DFT results

The reaction acetone → C3H6O(CH3)* (in which the surface's Si-C bond parts, with what it took from the surface in brackets) on methylated amorphous SiO2 (a model of SiOCH), with 2.8 Si-CH3 and 1.4 OH per nm² (1.45 nm² cell, gas at 10 Pa) was studied in transition-state theory on rev-vdW-DF2//r2SCAN+rVV10 (remark: this method missed its lab check on sticking probabilities; one patch of a glass that a learned potential made; the slab may have a lower form; with estimated vibrations), where its log10 of the rate constant of the reaction from the adsorbed state in s⁻¹ (250 °C) equals -15.8.